Computed values

Calculations on ZnMnSc₂ in P4/mmm, #123 with r²SCAN yield a magnetisation μ0M of 0.44 T and a degree of spin polarisation at the Fermi energy of -34 %.